compound, space group, system, method, energy relative to the unstrained cell [meV/atom], "mean in-plane stress, positive in tension [GPa]"
tetragonal Hg₂MgSTe₂, I-4m2, "(110) biaxial strain, ε = -0.5%", r²SCAN, 0.199, -0.184